DFT results

A N-on-O substitution (N_O) in ferroelectric LiO3Ta (space group No. 161) was studied in r2SCAN with HSE06 band edges (remark: such peaks were too low in GaN; this method missed its lab check on levels), where its free-to-bound emission peak (radiative electron capture, initial q = 0) equals 1.97 eV.